DFT results

| Formula | Symmetry | Functional | Ratio of absorption cross-section to particle volume for a small sphere suspended in water at wavelengths of 400 to 700 nm [μm²/μm³] | Ratio of absorption cross-section to particle volume for a small sphere suspended in water at wavelengths of 700 to 1350 nm [μm²/μm³] |
|---|---|---|---|---|
| ScNiGaN | P4/nmm | r²SCAN | 17 | 11 |
| BaCa2CuSr | P4/mmm | r²SCAN | 50 | 8.7 |
| Ge4Ir3Pd | Pm | r²SCAN | 10 | 5.1 |
| AgAl3Ga4 | C2/m | r²SCAN | 4.1 | 1.1 |